Computed values

We ran DFT-r2SCAN on TiNb3N4 (space group Pm-3m, no. 221) and found that its bulk modulus is 319 GPa. We ran DFT-r2SCAN on Ce3As2N2 (space group R-3m, no. 166) and found that its bulk modulus is 95 GPa.